Calculated properties

compound  space group  functional  result
In2MoO6  P42/mnm, No. 136  DFT-r2SCAN  electron mass (in the ab plane) 1.1 m_e; electron mass (along c) 0.42 m_e
RbEuPS4  P21/m  r2SCAN+rVV10  electron mass (along b) 0.61 m_e; electron mass (at 12° from [10−1]) 0.85 m_e; electron mass (at 9° from [101]) 1.3 m_e
Bi2O3 (bismuth(III) oxide)  P-3m1, No. 164  DFT-r2SCAN  electron mass (in the ab plane) 0.35 m_e; electron mass (along c) 0.25 m_e
C10H12N4O4  P21, No. 4  r2SCAN+rVV10  electron mass (along a) 4.8 m_e; electron mass (along b) 12 m_e